Simulation summary

formula & space group & case & theory & result \\
\hline
manganese(II) chloride & #166 & with the lattice vectors of CoCl$_{2}$ & PBE+U & largest spin moment on one atom 4.648 μB \\
magnesium cadmium zinc sulfide (MgCd$_{2}$ZnS$_{4}$) & #156 & +1.5% (0001) biaxial strain, out-of-plane dimension fixed & PET-OMAD-S (machine-learned potential) & energy relative to the unstrained cell 4.234 meV/atom; mean in-plane stress, positive in tension 1.933 GPa \\